DFT results

With r2SCAN + transition-state theory with r2SCAN vibrations, we obtain for Al_Pt-V_Pt pair in trigonal Al<sub>3</sub>Pt<sub>2</sub> in P-3m1 (remark: this method missed its lab check on diffusion in compounds; a lower path may exist) a log10 D<sub>defect</sub> (cm²/s) at 300 °C, in-plane (⊥ c) of -23.3. Calculations on the aqueous cleavage of the P-O bond of PO(OH)2-OPO(OH)2 (a cluster model of phosphosilicate glass) by HF (3 further explicit waters, etchant at 1 mol/L, associative path) with PBE0-D3(BJ)/SMD//B3LYP-D4 (remark: this method missed its lab check) yield a ΔG<sub>RC</sub> relative to isolated reactants (T = 25 °C) of -30.5 kJ/mol, an activation free energy ΔG‡ from the isolated reactants to TS1 at 25 °C (H transfer with formation of the P-F bond) of 58.5 kJ/mol, a free-energy difference at 25 °C (first intermediate, an adduct, minus separated reactants) of 29.7 kJ/mol, a G(INT2, adduct) − G(separated reactants) at 25 °C of 8.8 kJ/mol, a relative Gibbs energy of TS3 (P-O scission and H transfer, 25 °C, separated reactants = 0) of 12.2 kJ/mol and a relative Gibbs energy of the post-reaction complex (25 °C, separated reactants as zero) of -58.1 kJ/mol. With r²SCAN, we obtain for a free-standing 0.44 nm thick (100) film of Ru2Si in Pnma (10 atomic layers, both faces Ru-terminated and cut 0.18 Å above the next Si layer) (remark: magnetic here, unlike the bulk, perhaps spuriously; functionals differ widely on its moments; a lower magnetic state may have been missed) a density of states at the Fermi level of 0.674 states/(eV atom). With r2SCAN+rVV10, we obtain for a free-standing (100) film of 8 cation layers cut from tetragonal (P42/nmc) Hf0.5Zr0.5O2 (indexed on a 3.6 × 3.6 × 5.2 Å cell, Hf and Zr in alternate planes, with 3 × (O replaced by NH) on each face per 37 Å² cell) (remark: not checked against measurements; it may have no barrier to the lower form; only metastable) an avg. bond length (cation layer no. 1 from the surface, top/bottom avg.) of 2.147 Å, an avg. bond length (cation layer no. 2 from the surface, top/bottom avg.) of 2.164 Å, an avg. bond length (cation layer no. 3 from the surface, top/bottom avg.) of 2.174 Å and an avg. bond length (cation layer no. 4 from the surface, top/bottom avg.) of 2.150 Å. With scalar-relativistic r2SCAN, we obtain for a single gas-phase pair of neutral K and Sb atoms (lowest electronic state found, the interaction energy over the bare nuclei's repulsion) (remark: not checked against measurements) a screening function Φ(R = 0.6 Å) of 0.0433, a screening function Φ(R = 0.7 Å) of 0.0299, a screening function Φ(R = 0.8 Å) of 0.0214, a screening function Φ(R = 0.9 Å) of 0.0159, a screening function Φ(R = 1 Å) of 0.0120 and a screening function Φ(R = 1.1 Å) of 0.00911. Calculations on substitutional Cl on the N site (Cl<sub>N</sub>) in wurtzite AlN (charge -1, spin 1/2, about Cs symmetry, nucleus: N with 4 Al at 1.87 to 1.92 Å, 3.65 Å from the atom with the most spin, mean of 2 alike) with PBEsol on HSE06 geometries yield an isotropic hyperfine parameter A<sub>iso</sub> of ¹⁴N of 12.7 MHz, an axial part b of the ¹⁴N hyperfine interaction (A∥ = a<sub>iso</sub> + 2b) of 1.03 MHz, a ¹⁴N quadrupole coupling constant e²qQ/h of 0.28 MHz and an atomic spin population (Voronoi partitioning) of 0.029 electrons. With B2GP-PLYP-D3(BJ)//ωB97X-D3(BJ), we obtain for the gas-phase dissociation RuCpMe → RuMe + Cp (remark: not checked against measurements) a bond strength (BDE, 0 K) of 4.18 eV. Calculations on the gas-phase reaction Mo(C6H6)(CO)3 → Mo(CO)3 + C6H6 with ωB97M-V//PBE0-D3(BJ) (remark: not checked against measurements) yield a DH_298 (bond dissociation enthalpy) of 260.1 kJ/mol, a G(products) − G(reactants) at 298 K and 1 bar of 210 kJ/mol, a G(products) − G(reactants) at 500 K and 1 bar of 174 kJ/mol and a G(products) − G(reactants) at 700 K and 1 bar of 139 kJ/mol. Calculations on the reaction of HCl with InCl<sub>2</sub>(H<sub>2</sub>O)–AsH<sub>2</sub> (model compound for InAs) that cleaves the In–As linkage in aqueous solution (3 further explicit waters, etchant at 1 mol/L, its parts already together, a path on which the metal first binds the new group) with r2SCAN-D4/SMD//B3LYP-D4 (remark: this method missed its lab check; includes the metal's uptake of water; the metal may hold too few waters) yield a ΔG<sub>RC</sub> relative to isolated reactants (T = 25 °C) of 11.1 kJ/mol, a Gibbs free energy of the first transition state (In-Cl bond formation) relative to the separated reactants at 25 °C of 26.0 kJ/mol, a ΔG of the first intermediate (bond unbroken, new non-aqua ligand on the metal) vs. separated reactants at 25 °C of -14.8 kJ/mol, a free energy of the hydrogen-transfer transition state TS2 with respect to the isolated reactants at 25 °C of 31.1 kJ/mol, a Gibbs energy of the 2nd intermediate with respect to the infinitely separated reactants at 25 °C (bond retained, new group other than water coordinated to the metal) of -5.2 kJ/mol and a relative Gibbs energy of the post-reaction complex (25 °C, separated reactants as zero) of 7.2 kJ/mol. Calculations on hexagonal Ir<sub>3</sub>Hf<sub>5</sub> in P6<sub>3</sub>/mcm (r2SCAN structure) with PBEsol yield a product of bulk resistivity and electron mean free path for current along a, with constant mean free path of 27.3 ×10⁻¹⁶ Ω m², a ρ₀λ product along c (constant mean free path approximation) of 11.9 ×10⁻¹⁶ Ω m² and a ρλ product (constant mean free path, from the direction-averaged conductivity) of 19.1 ×10⁻¹⁶ Ω m². With optB88-vdW//rev-vdW-DF2, we obtain for the loss of one O atom from adsorbed OSiO to the Al/Co-terminated CoAl(110) surface, leaving SiO* and O* (remark: not checked against measurements) a ΔE<sub>rxn</sub> (species adsorbed separately) of 0.18 eV. With HSE06 on r2SCAN+rVV10 geometries, we obtain for the 6-cation-layer free-standing (001) slab of C2/m θ-Al<sub>2</sub>O<sub>3</sub> (indexed on a 11.8 × 2.9 × 5.6 Å cell, bare) (remark: not checked against measurements; it may have no barrier to the lower form; only metastable; the k-mesh can miss a band edge) an EA (bulk band edge, mean of both faces) of 2.33 eV. With r²SCAN, we obtain for substitutional As on the Al site (As<sub>Al</sub>) in monoclinic Al<sub>7</sub>BN<sub>8</sub> in Cm (an ordered alloy, on the 4b site with 4 N neighbours at a mean 1.90 Å) a Bader charge of the As atom in charge state +2 of 2.29 e, a Bader charge of the As atom in charge state 0 of 1.25 e and a Bader charge of the As atom in charge state -2 of 0.09 e. Calculations on rutile TiO<sub>2</sub> with 1 Ti replaced by Ge in a supercell of 8 formula units ((110) film clamped to the lattice of IrO2, space group Cm, the ideal rutile cell's axes a ≤ b) with LDA (remark: the same calculation in r2SCAN+rVV10 missed its lab check; for one orientation of the dopants; the cell is polar, so this may be a frozen ferroelectric's response; r2SCAN+rVV10 missed a lab check of how strain shifts anatase's soft mode; undoped rutile TiO2 comes out much too soft) yield a soft-mode frequency ω<sub>s</sub> in the a direction of 47 cm-1, a soft phonon frequency for polarization along b of 47 cm-1, a c-axis soft-mode frequency of 69 cm-1, a relative contribution of the soft mode to the lattice dielectric constant along a of 0.14, a fraction of the b-axis ionic permittivity due to the soft mode of 0.14 and a fraction of the c-axis ionic permittivity due to the soft mode of 0.47. With harmonic transition-state theory on rev-vdW-DF2, we obtain for Si<sub>2</sub>H<sub>6</sub>(ads) → 2 SiH<sub>3</sub>(ads) on Ru(0001) with 11.8 preadsorbed Si atoms per nm² (1.02 nm² cell) (remark: this method missed its lab check on clean surfaces' barriers; the layer has a lower arrangement that the search missed; a lower path, on which other bonds change too, may exist) a log10 k<sub>f</sub>(200 °C) in s⁻¹ of 4.5, a log10 k<sub>f</sub>(300 °C) in s⁻¹ of 5.7, a log10 k<sub>f</sub>(400 °C) in s⁻¹ of 6.5 and a log10 of the reaction probability per gas-surface collision at 300 °C of -6.4. Calculations on an O atom (bonded to H, and to Ti of the surface) of intact adsorbed OH on TiN(111), with a full layer of O in the places of the next N, and H on one O in three (coverage 1.08 per nm²) with RPBE ΔSCF on r2SCAN+rVV10 geometries (remark: its lab check passed, but had no case like this; an idealized termination; at best metastable, as a reacted form is lower; a bond of the surface opens) yield an O 1s core-level binding energy relative to E<sub>F</sub> (calibrated against one experimental peak) of 532.24 eV. Calculations on the reaction Cr* + Hacac(g) → Cr(acac)* + H* (on O) at a top Cr atom (originally bonded to 5 O) on clean (01-12) surface of Cr<sub>2</sub>O<sub>3</sub> (1.32 nm² cell) with rev-vdW-DF2//r2SCAN+rVV10 (remark: not checked against measurements) yield a reaction energy for uptake of the ligand of -2.11 eV. Calculations on MoPt2 in Immm with PBEsol + Boltzmann transport (remark: the same calculation in r2SCAN missed its lab check; the lattice has imaginary phonons at 295 K in one or more functionals) yield a phonon-limited electrical resistivity along a at 673 K of 20.3 μΩ·cm, an electron-phonon resistivity at 673 K along [010] of 38.8 μΩ·cm, a c-axis phonon-limited resistivity at 673 K of 57.5 μΩ·cm and an average electrical resistivity over crystal directions at 673 K, phonon scattering only of 32.5 μΩ·cm. With transition-state theory on optB88-vdW//r2SCAN+rVV10, we obtain for the reaction O-H* + MoCl5 → O-MoCl4* + HCl at a full inhibitor layer of 3-hexyne (bound by hexyne + H* → C6H11*; 2.7 per nm²), less one molecule per cell, on amorphous MoO3 with 4.1 OH per nm² (a model of molybdenum's native oxide) (1.46 nm² cell, gas at 10 Pa) (remark: not checked against measurements; from a constrained structure, not a true saddle; one patch of a glass that a learned potential made; the constraint may raise the top; the products lie above the transition state; with estimated vibrations) a log10 of the net turnover frequency in s⁻¹ at 250 °C, neglecting competing reactions of 3.8, a log10 of the net turnover frequency in s⁻¹ at 400 °C, neglecting competing reactions of 3.3 and a log10 of the net turnover frequency in s⁻¹ at 550 °C, neglecting competing reactions of 2.8. Calculations on the NiAl(110) surface carrying 8.7 adsorbed bromine atoms per nm², with no adsorbates beforehand (0.92 nm² cell) with r2SCAN+rVV10 (remark: from a provisional projection) yield a ⟨ICOHP⟩ of intact Ni–Al back bonds, before modification, surface Ni sites taking up 1 added Br of -1.56 eV and an ICOHP_avg,after of retained Ni–Al back bonds for surface Ni coordinated by 1 added Br of -1.46 eV. Calculations on the gas-phase dissociation NiCpF → NiF + Cp with B2GP-PLYP-D3(BJ)//ωB97X-D3(BJ) (remark: not checked against measurements) yield a bond strength (BDE, 0 K) of 3.20 eV. Calculations on C_Si in NiSi(010) (Ni/Si-terminated, site depth 1.6 Å) (axes b < a < c) with BEEF-vdW on rescaled rev-vdW-DF2 geometries (remark: the same calculation in rev-vdW-DF2 missed its lab check on pure metals; metastable, as a structure with a displaced host atom lies lower) yield an E<sub>sub</sub> (C from CH<sub>4</sub>(g) − 2 H<sub>2</sub>(g), Si to Si(s)) of 3.89 eV and an E<sub>seg</sub> (vs. equivalent site 5.0 Å deep, negative when this site is preferred) of -0.37 eV. Calculations on a freestanding 0.63-nm-thick (110)-oriented thin film of cubic AlRu in Pm-3m (3 atomic layers, with 7.9 H atoms/nm² adsorbed in an ordered layer on the top face, 300 K, current along [001]) with RPBE on rescaled r2SCAN geometries (remark: not checked against measurements; functionals differ widely on its moments) yield a ballistic conductance per unit width of 8.73 G₀/nm, a conductance per unit cross-section in the ballistic limit of 1.06 ×10¹⁵ S/m², a bulk-normalized ballistic conductance per area of 0.851, a CRTA conductivity divided by the bulk value at identical τ of 0.599 and a G<sub>bal</sub>/G<sub>bal</sub>,clean along the same crystal direction of 1.05. With LDA, we obtain for P21/c-phase Hf<sub>0.5</sub>Zr<sub>0.5</sub>O<sub>2</sub> with 12.5% of cation sites Gd, 6.25% of cation sites Ti and 3.12% of O sites vacant to compensate charge (stress-free, one quasi-random Hf13Zr13Gd4Ti2O62 cell) (remark: not checked against measurements) a ⟨ε<sub>∞</sub>⟩ of 5.11.